First-principles data

With TASK, we obtain for V_O + Se near the interface of a-SiO2 on a-InGaZnO4 (1.3 Å into the amorphous InGaZnO4 from interface 1) (remark: one site in one model; shallow levels aren't counted; the passivant doesn't stay bonded at the defect; includes a wider rearrangement of the stack; a more oxidized form may be more stable) a stable charge with the Fermi level at the VBM of amorphous InGaZnO4 of 6 e and a stable charge with the Fermi level at the CBM of amorphous InGaZnO4 of 0.00 e.